Simulation summary

compound; space group; theory; formation energy from the elements [eV atom⁻¹]
Ba5Ta2O10; C2; r2SCAN meta-GGA; -3.2